Calculated properties

| crystal | space group | system | theory | remark | result |
|---|---|---|---|---|---|
| cleavage of the Al–F bond in AlF2(H2O)3-F by aqueous HF | - | 3 further explicit waters, etchant at 1 mol/L, a path on which the metal first binds the new group | DLPNO-CCSD(T)/CBS//B3LYP-D4 plus ωB97M-V/SMD solvation | this method missed its lab check | relative Gibbs energy of the post-reaction complex (25 °C, separated reactants as zero) 0.6 kJ mol⁻¹ |
| NiSi2 | Fm-3m | interstitial N, under 1 bar of N2, if no compound forms | r2SCAN | not checked against measurements | log₁₀ solubility of N (N/host atomic ratio) at 100 °C -24.6; log₁₀ solubility of N (N/host atomic ratio) at 400 °C -15.2; log₁₀ solubility of N (N/host atomic ratio) at 800 °C -10.8 |
| gaseous TiCl4(thf) | - | name: tetrachloro(tetrahydrofuran)titanium | binary-encounter-Bethe (BEB) theory on Hartree-Fock orbitals with an ωB97M-V threshold | not checked against measurements | total electron-impact ionization cross section at 12 eV 0.361 Å²; total electron-impact ionization cross section at 15 eV 2.50 Å²; total electron-impact ionization cross section at 20 eV 8.31 Å²; total electron-impact ionization cross section at 30 eV 16.7 Å²; total electron-impact ionization cross section at 50 eV 24.0 Å²; total electron-impact ionization cross section at 70 eV 25.6 Å² |
| monoclinic hafnium dioxide | - | Fe on the Hf site | HSE06 | this charge state isn't settled | Fe–O nearest-neighbour bond length for charge -2 2.07 Å; Fe dopant offset from the lattice site at q = -2 0.08 Å |
| CH3CH(CH3)CH3* → CH3CH(CH2)CH3* + H* on the Al-terminated Ni2Al3(10-11) surface | - | - | optB88-vdW//rev-vdW-DF2 | not checked against measurements | reaction energy with each species adsorbed separately -0.42 eV |
| dissociation of adsorbed N2O into adsorbed N2 and O on Cl-precovered Ir(111) (7.8 Cl atoms per nm²) | - | 1.03 nm² cell | r2SCAN+rVV10//rev-vdW-DF2 | not checked against measurements; the layer rearranges into a higher form than its reference, and a lower one may exist; the search may have missed a lower arrangement of the layer | reaction energy with each species adsorbed separately -1.75 eV |
| amorphous multicomponent oxide with In, Ga and Zn cations in a mole ratio of 1:3:6 | - | O atom (neighbours Zn at 1.86 Å (which has 3 O), Ga at 1.86 Å (4 O), Zn at 1.95 Å (4 O); 2.97 Å from the defect) at an O vacancy holding one H (charge +1; as H on metal; the missing O was bonded to 4 Zn; nearest metals Zn at 1.8 Å, Zn at 2.1 Å, Zn at 2.7 Å, Zn at 2.8 Å and Ga at 3.5 Å) | HSE06 ΔSCF on r2SCAN geometries | not checked against measurements; a learned potential made the glass; without the cell's charged background, about 0.2 eV higher per unit of positive charge | O 1s core-level shift (CLS) from the mean O binding energy in the pristine film 0.26 eV |
| amorphous multicomponent oxide with In, Ga and Zn cations in a mole ratio of 2:3:1 | - | O atom (bonded to 3 In and 1 Ga; 3.38 Å from the defect) at interstitial H (charge -1; as a hydroxyl; nearest metals Ga at 2.5 Å, In at 2.7 Å, In at 2.8 Å, In at 3.0 Å and Ga at 3.0 Å) | LAK on r2SCAN geometries | such values missed their lab check; a learned potential made the glass; it may ionize in a larger cell; metals trap two of the electrons, and in HSE06 such forms are almost never as stable as charge +1 | oxygen-17 quadrupolar coupling C_Q -3.21 MHz |
| the reaction CH2NH2* → CH2NH* + H* on Al/Ru-terminated RuAl(110) | - | - | r2SCAN+rVV10//rev-vdW-DF2 | the same calculation in rev-vdW-DF2 missed its lab check; the slab's lower magnetic state isn't used | energy barrier for the surface reaction from the adsorbed initial state 1.00 eV |
| CpTa(CO)4 + CH3OH gas-phase protolysis to Ta(CH3O)(CO)4 + CpH | - | - | ωB97X-D3(BJ) | - | bond length r(Ta–C) (reactant 1, reacting bond) 2.39 Å; MBO of the reacting Ta–C bond in reactant 1 1.89; Hirshfeld charge of Ta in the first reactant 0.17 e; H–O interatomic distance for the bond undergoing reaction in the second reactant 0.96 Å; H–O Mayer bond order in the second reactant (reacting bond) 0.98 |
| aqueous conversion of [Ca(C2H5O7P2)(H2O)6]⁻ (pentagonal bipyramidal, singlet, ligand bound by 1 phosphoryl O, protonated at alcohol O and phosphoryl O) to [Ca(C2H5O7P2)(H2O)4]⁻ (octahedral, singlet, ligand bound by 2 phosphoryl O, protonated at alcohol O and phosphoryl O) | - | balanced by liquid water; ligand, in any protonation state: 1-hydroxyethane-1,1-diphosphonate | ωB97M-V/SMD//B3LYP-D4 with 12 explicit outer waters and a learned potential's vibrations | not checked against measurements; unsure by about 10 kJ/mol | standard-state Gibbs free energy change (25 °C) 5.0 kJ mol⁻¹ |
| yttrium aluminum garnet (Y3Al5O12) | - | Li on the Al site, on the 24d site with 4 O neighbours at a mean 1.77 Å | r2SCAN | this charge state isn't settled | Li–O nearest-neighbour bond length for charge +2 1.75 Å; Li dopant offset from the lattice site at q = +2 1.27 Å; Li–O nearest-neighbour bond length for charge +1 1.76 Å; Li dopant offset from the lattice site at q = +1 0.73 Å; Li–O nearest-neighbour bond length for charge -1 1.85 Å; Li dopant offset from the lattice site at q = -1 0.18 Å |
| HfO2 on In2O3 (both amorphous) | - | In atom (bonded to 5 O at 2.03 to 2.24 Å; 2.9 Å from the defect's centre; 2.5 Å into the amorphous In2O3 from the interface) at an O vacancy with added NH (charge +5; spin moment 1 μB; 1.3 Å into the amorphous In2O3 from the interface) in a stack | HSE06 ΔSCF | atoms' shifts narrowly missed their lab check; one small model of the interface; the mean of any spin-split line; includes a wider rearrangement of the stack; atoms move off their sites; the passivant doesn't stay bonded at the defect | ΔBE (In 3d, same atom, with defect minus without) 1.13 eV |
| GaN(10-10) surface with one terminal Ga-F bond per top-layer Ga and one terminal N-H bond per top-layer N | - | etch step *Ga + *NH + HF(g) + H2O(g) → *Ga-F + *NH-H + H2O(g) (HF splitting its H-F bond over Ga and NH, with H2O as the proton's relay), 0.99 nm² cell | r2SCAN+rVV10 | the saddle covers only a later part of the step; charges from the smooth valence density | Bader charge of the reacting Ga atom at the transition state 1.84 e; Bader charge of the reacting N atom at the transition state -1.57 e; Bader charge of the reacting F atom at the transition state -0.78 e; Bader charge of the reacting O atom at the transition state -1.27 e |
| baddeleyite (zirconium oxide) | - | defect pair of Sc on the Zr site and Sc on the Zr site, charge -1, spin 1/2, about C1 symmetry, nucleus: Zr with 7 O at 2.05 to 2.24 Å, 2.24 Å from the atom with the most spin | HSE06 | this charge is never the stable one; the isotropic part is numerically unsure by about 3 MHz; the isotropic part lacks core polarization | isotropic hyperfine parameter a for zirconium-91 9.59 MHz |
| amorphous In-Ga-Zn oxide (In:Ga:Zn = 1:2:1) | - | Zn atom (bonded to 4 O; 3.77 Å from the defect) at interstitial H (charge -1; as H on metal; nearest metals In at 1.7 Å, Ga at 1.8 Å, Ga at 2.5 Å, Zn at 3.1 Å and Ga at 3.4 Å) | LAK on r2SCAN geometries | such values missed their lab check; a learned potential made the glass; usually not the lowest form at this charge; includes a lasting rearrangement of the glass | ⁶⁷Zn NMR quadrupolar coupling parameter C_Q 25.7 MHz |
| Mg-doped Σ9 (221)[1-10] symmetric tilt grain boundary in bcc Mo | - | substituting for Mo, 3.36 solute atoms per nm² | LAK + Landauer transport | the same calculation in r2SCAN missed its lab check on pure metals' clean boundaries; may not be converged | increase in resistance-area product over the clean boundary 0.246 fΩ m²; AR 1.19 fΩ m²; mean reflection coefficient for electrons 57.8 %; Landauer conductance divided by cross-sectional area 0.4857 ×10¹⁵ S/m² |
| amorphous Al3O3N | - | reaction Al-O + NH3 → Al-NH2 + H-O of one molecule with one Al-O bond, at one 1.98 Å bond picked as typical, with the attacked Al bonded to 3 O and 2 N, and the leaving O to 3 Al at angles of 88° and 123° to the bond | PBE0-D3(BJ) on r2SCAN+rVV10 geometries | barely checked against measurements; a learned potential made the glass; other bonds change too; probably about 0.2 eV too low, to judge by coupled cluster on molecules; the search is unsure in glasses with a metal; next to no barrier is left with zero-point energy | activation barrier ΔE‡ referenced to the molecule's most stable precursor state at the bond 0.06 eV |
| bare (001) surface of C54-TiSi2 | - | surface Si atom (bonded to 2 Si and 4 Ti, and to Si of the adsorbate; 0.1 Å below the adsorbate-free surface's top heavy atom; one of 2 alike) beside reacted SiI4 (split into Si (on Si and Ti) and 4 × I (on Ti)), coverage 0.64 per nm² | r2SCAN ΔSCF on r2SCAN+rVV10 geometries | its lab check passed, but had no case like this; the thin slab distorts; the surface is metastable, as it has a lower form; other products may be lower | Si 2p3/2 binding energy (referenced to the Fermi level, calibrated to one measured line) 99.08 eV; Si 2p3/2 BE shift from the substrate signal 0.10 eV; Si 2p3/2 XPS shift due to initial-state effects, measured from the substrate's own peak 0.14 eV; Si 2p3/2 core-level shift from the substrate line (final-state part only) -0.04 eV |
| AlI3 on the Al/Ni-terminated (110) surface of NiAl at an initial Cl coverage of 7.5 atoms nm⁻² | - | 0.94 nm² cell | rev-vdW-DF2 | this method missed its lab check on clean surfaces; it may split as it lands; it binds differently on the clean surface | E_ads − E_ads(clean surface), positive if weaker 0.86 eV |
| cubic HfC (hafnium(IV) carbide) | No. 225 | Y diffusion by exchange with a vacancy, on Hf's site, paired with a vacancy of Hf | optB86b-vdW on r2SCAN geometries | not checked against measurements | vacancy–solute binding energy, positive for attraction 0.76 eV |
| h-boron nitride | No. 194 | defect pair of Al on the B site and a N-site vacancy, at the measured lattice, charge 0, spin 1/2, about C2 symmetry, nucleus: N with 3 B at 1.43 to 1.47 Å, 1.43 Å from the atom with the most spin, mean of 2 alike | HSE06 | - | ¹⁴N Fermi contact hyperfine constant 15.8 MHz; dipolar hyperfine coupling T of ¹⁴N (A∥ = A_iso + 2T) 2.30 MHz; ¹⁴N nuclear quadrupole coupling constant -0.27 MHz; EFG asymmetry parameter η 0.21; net spin within the atom's Voronoi cell 0.030 electrons; s-projected spin magnetization within the atom's PAW sphere 0.005 electrons |
| orthorhombic TiSi (titanium monosilicide) | No. 62 | decohesion between adjacent (011) planes, FeB-type structure, axes b < c < a, cut between atomic planes 0.62 Å apart, with Si outermost on both sides | r2SCAN | not checked against measurements; r2SCAN probably overstates the clean faces' magnetism | ideal work of separation to form two surfaces relaxed with (1×1) periodicity 4.35 J m⁻²; rigid decohesion energy (sum over both surfaces, no relaxation) 4.51 J m⁻²; maximum traction under rigid separation 33.2 GPa; opening displacement at peak traction 0.65 Å; ideal work of separation per severed bond (no relaxation) 0.81 eV |
| Cl-for-O substitution in amorphous Ga-Zn oxide with 5 Ga to every 1 Zn | - | - | HISS | a learned potential made the glass; not checked against measurements; the sites that gave a value needn't be typical | site-to-site standard deviation of the oxygen vacancy filling energy (from ½Cl2, charge +2 → +1, E_F at the conduction band minimum) 0.82 eV |
| oxygen interstitial (O_i) in a-In-Ga-Zn-O with In:Ga:Zn = 1:1:2 | - | at a site where it rests at charge 0 as a peroxide ion, with O bonded to In at 2.17 Å, Zn at 2.25 Å, In at 2.31 Å, and O bonded to Zn at 1.95 Å, In at 2.12 Å | DD-PBE0 | a learned potential made the glass; not checked against measurements, and a related check on crystals missed; a single hole may be bound too weakly; one site in one model | E_CBM - E(0/−) 1.27 eV; E_CBM - E(−/2−) 1.98 eV; E(0/−) - E_VBM 2.18 eV; E(−/2−) - E_VBM 1.47 eV |
| pristine copper (111) substrate | - | surface Cu atom (bonded to 9 Cu, and to C of the adsorbate; 0.1 Å above the adsorbate-free surface's top heavy atom; one of 3 alike) beside the adsorbed product of the step InMe3 → InMe2* + Me*, coverage 1.14 per nm² | RPBE ΔSCF on r2SCAN+rVV10 geometries | its lab check passed, but had no case like this; the product may have lower forms | Cu 2p3/2 binding energy (referenced to the Fermi level, calibrated to one measured line) 932.64 eV; Cu 2p3/2 BE shift from the substrate signal -0.17 eV |
| cuprite dicopper oxide | - | Cl on the O site, net spin 1 μB at charge 0 and 0 μB at charge -1, in a metastable form at charge -1 | r2SCAN | it has rearranged away from the named sites; one charge is never the lowest (negative U); this method missed its lab check | E(0/−) - E_VBM 0.65 eV; E_CBM - E(0/−) 0.14 eV |
| orthorhombic ScSi (scandium monosilicide) | No. 63 | defect pair of an interstitial C atom and a Sc-site vacancy, in a hole beside the vacant site | r2SCAN | probably only metastable against splitting into two defects | relaxation volume in a 192-site supercell 2.0 Å^3; shortest defect–Si distance 1.95 Å; d(C–vac) 3.01 Å; net atomic charge of the C defect atom from Bader analysis -2.35 e |
| grain boundary diffusion of C in bcc W along the Σ3(111)[1-10] symmetric tilt boundary | - | - | RPBE | the same calculation in r2SCAN missed its lab check | Q along [1-10] (formation + migration) 2.39 eV; Q along [11-2] (formation + migration) 2.39 eV; change in diffusion activation energy from bulk to boundary (direction of lowest activation energy) 0.91 eV; activation energy of the triple product sδD_gb minus that of bulk diffusion (easiest direction) -1.98 eV |
| gaseous MoBr2 | - | name: molybdenum dibromide | binary-encounter-Bethe (BEB) theory on G0W0 levels//ωB97X-D3(BJ) | not checked against measurements | Maxwell-averaged electron ionisation rate coefficient ⟨σv⟩ at T_e = 2 eV 6.9e-16 m³/s; Maxwell-averaged electron ionisation rate coefficient ⟨σv⟩ at T_e = 3 eV 5e-15 m³/s; Maxwell-averaged electron ionisation rate coefficient ⟨σv⟩ at T_e = 5 eV 2.8e-14 m³/s; Maxwell-averaged electron ionisation rate coefficient ⟨σv⟩ at T_e = 10 eV 1.3e-13 m³/s |
| MFM capacitor at V = 0 (film: Pca21 ZrO2 (001), both electrodes: Mo (110)) | - | 8 cation planes thick, bcc Mo strained to fit the film, abrupt single-domain model, polarization counted from cubic fluorite, with 1/2 F added for each outermost cation at its top interface, polarized away from the top interface, at the interface that the polarization points away from | r2SCAN+rVV10 | not checked against measurements | density of atomic contacts across the interface between film-side O and electrode-side Mo 17.5 per nm²; length of the shortest contact between oxygen in the film and molybdenum in the electrode 2.05 Å; mean contact distance d(O_film–Mo_electrode) 2.17 Å; density of atomic contacts across the interface between film-side F and electrode-side Mo 5.0 per nm²; length of the shortest contact between fluorine in the film and molybdenum in the electrode 2.18 Å; mean contact distance d(F_film–Mo_electrode) 2.27 Å |
| amorphous multicomponent oxide with In, Ga and Zn cations in a mole ratio of 5:1:3 | - | Zn atom (bonded to 4 O at 1.91 to 2.02 Å), defect-free, quenched sample 5 | LAK on r2SCAN geometries | such values missed their lab check; a learned potential made the glass | ⁶⁷Zn NMR quadrupolar coupling parameter C_Q 10.1 MHz |